First-principles data

formula, space group, functional, result
D022 Pd3Ta, I4/mmm, DFT-PBEsol, "stiffness matrix element C13 184.3 GPa; stiffness matrix element C33 348.2 GPa; stiffness matrix element C44 128.6 GPa; Hill-averaged Poisson ratio 0.317; polycrystalline longitudinal elastic wave velocity vl 5.181 km/s; speed of sound (shear waves, polycrystal) 2.683 km/s"
PbSi7C8, P3m1, GFN1-xTB (tight binding), "stiffness matrix element C13 79.75 GPa; stiffness matrix element C33 413.4 GPa; stiffness matrix element C44 100.5 GPa; Hill-averaged Poisson ratio 0.235; polycrystalline longitudinal elastic wave velocity vl 8.985 km/s; speed of sound (shear waves, polycrystal) 5.285 km/s"
SrCeO3, #156, DFT-PBE, "stiffness matrix element C13 62.06 GPa; stiffness matrix element C33 119.2 GPa; stiffness matrix element C44 49.57 GPa; Hill-averaged Poisson ratio 0.382; polycrystalline longitudinal elastic wave velocity vl 4.803 km/s; speed of sound (shear waves, polycrystal) 2.098 km/s"
HfSSe, P3m1, DFT (LDA), stiffness matrix element C13 9.04 GPa; stiffness matrix element C33 46.87 GPa; stiffness matrix element C44 13.31 GPa; Hill-averaged Poisson ratio 0.212
In3GaSe3S, #156, PBE+D3(BJ), stiffness matrix element C13 12.35 GPa; stiffness matrix element C33 36.94 GPa; stiffness matrix element C44 10.34 GPa; Hill-averaged Poisson ratio 0.264
Al2AsSb, R3m, DFT-PBEsol, stiffness matrix element C13 33.22 GPa; stiffness matrix element C33 120.6 GPa; stiffness matrix element C44 29.22 GPa
MoSb, P-6m2, DFT-PBE, stiffness matrix element C13 126.7 GPa; stiffness matrix element C33 275.6 GPa; stiffness matrix element C44 125.2 GPa; ħω_p (directional average) 4.235 eV; ab-plane unscreened plasma frequency 4.088 eV; Drude ħω_p (c-axis component) 4.517 eV
1T-PtTe2, -, DFT (LDA), "stiffness matrix element C13 50.90 GPa; stiffness matrix element C33 74.66 GPa; stiffness matrix element C44 41.39 GPa; Hill-averaged Poisson ratio 0.285; polycrystalline longitudinal elastic wave velocity vl 3.450 km/s; speed of sound (shear waves, polycrystal) 1.892 km/s"
Al2PAs, #160, DFT-PBE, "stiffness matrix element C13 37.62 GPa; stiffness matrix element C33 148.8 GPa; stiffness matrix element C44 38.11 GPa; Hill-averaged Poisson ratio 0.258; hardness (Vickers, empirical estimate) 6.509 GPa; polycrystalline longitudinal elastic wave velocity vl 6.650 km/s"
TlSe-type KInS2, #140, DFT-PBEsol, "stiffness matrix element C13 8.10 GPa; stiffness matrix element C33 96.90 GPa; stiffness matrix element C44 10.15 GPa; Hill-averaged Poisson ratio 0.256; polycrystalline longitudinal elastic wave velocity vl 3.577 km/s; speed of sound (shear waves, polycrystal) 2.048 km/s"
Sr2ZrRuO6, #123, DFT-PBE, stiffness matrix element C13 84.99 GPa; stiffness matrix element C33 314.8 GPa; stiffness matrix element C44 67.08 GPa
HfMoN2, #187, DFT-PBE, "stiffness matrix element C13 159.2 GPa; stiffness matrix element C33 612.2 GPa; stiffness matrix element C44 170.7 GPa; Hill-averaged Poisson ratio 0.244; polycrystalline longitudinal elastic wave velocity vl 6.831 km/s; speed of sound (shear waves, polycrystal) 3.975 km/s"
SnSi7C8, #156, GFN1-xTB (tight binding), "stiffness matrix element C13 83.46 GPa; stiffness matrix element C33 429.9 GPa; stiffness matrix element C44 101.5 GPa; Hill-averaged Poisson ratio 0.239; hardness (Vickers, empirical estimate) 19.18 GPa; polycrystalline longitudinal elastic wave velocity vl 10.00 km/s"
BiSbSe2Te, #160, PBE+D3(BJ), stiffness matrix element C13 26.22 GPa; stiffness matrix element C33 47.46 GPa; stiffness matrix element C44 32.59 GPa; Hill-averaged Poisson ratio 0.244
Al3PAsSb, #156, DFT-PBE, "stiffness matrix element C13 32.12 GPa; stiffness matrix element C33 130.6 GPa; stiffness matrix element C44 32.28 GPa; Hill-averaged Poisson ratio 0.256; hardness (Vickers, empirical estimate) 5.575 GPa; polycrystalline longitudinal elastic wave velocity vl 5.703 km/s"
GeHfN2, #166, optB88-vdW, "stiffness matrix element C13 75.25 GPa; stiffness matrix element C33 322.5 GPa; stiffness matrix element C44 72.36 GPa; Hill-averaged Poisson ratio 0.241; polycrystalline longitudinal elastic wave velocity vl 5.740 km/s; speed of sound (shear waves, polycrystal) 3.354 km/s"
TaIrCo2, #123, DFT-PBE, stiffness matrix element C13 181.3 GPa; stiffness matrix element C33 407.5 GPa; stiffness matrix element C44 191.1 GPa
Zn2SeTe, R3m, WC, "stiffness matrix element C13 37.57 GPa; stiffness matrix element C33 100.5 GPa; stiffness matrix element C44 20.46 GPa; Hill-averaged Poisson ratio 0.325; polycrystalline longitudinal elastic wave velocity vl 4.022 km/s; speed of sound (shear waves, polycrystal) 2.050 km/s"
Mg3SeTe2, #156, DFT (r2SCAN), "stiffness matrix element C13 26.42 GPa; stiffness matrix element C33 69.99 GPa; stiffness matrix element C44 12.48 GPa; Hill-averaged Poisson ratio 0.338; polycrystalline longitudinal elastic wave velocity vl 4.074 km/s; speed of sound (shear waves, polycrystal) 2.017 km/s"
HfWN2, #187, DFT-PBE, "stiffness matrix element C13 146.5 GPa; stiffness matrix element C33 589.7 GPa; stiffness matrix element C44 179.0 GPa; Hill-averaged Poisson ratio 0.232; polycrystalline longitudinal elastic wave velocity vl 6.146 km/s; speed of sound (shear waves, polycrystal) 3.632 km/s"
Mg2GeO4, #164, DFT-PBEsol, stiffness matrix element C13 60.52 GPa; stiffness matrix element C33 321.6 GPa; stiffness matrix element C44 62.83 GPa
SnCuO2, P4mm, PBE+D3(BJ), stiffness matrix element C13 27.24 GPa; stiffness matrix element C33 14.32 GPa; stiffness matrix element C44 3.91 GPa; Hill-averaged Poisson ratio 0.318
Al5P2As3, #160, DFT-PBE, "stiffness matrix element C13 36.44 GPa; stiffness matrix element C33 146.6 GPa; stiffness matrix element C44 37.60 GPa; Hill-averaged Poisson ratio 0.256; hardness (Vickers, empirical estimate) 6.432 GPa; polycrystalline longitudinal elastic wave velocity vl 6.450 km/s"
InAl2P3, #156, DFT-PBEsol, "stiffness matrix element C13 43.93 GPa; stiffness matrix element C33 151.9 GPa; stiffness matrix element C44 35.19 GPa; Hill-averaged Poisson ratio 0.283; hardness (Vickers, empirical estimate) 6.077 GPa; polycrystalline longitudinal elastic wave velocity vl 6.355 km/s"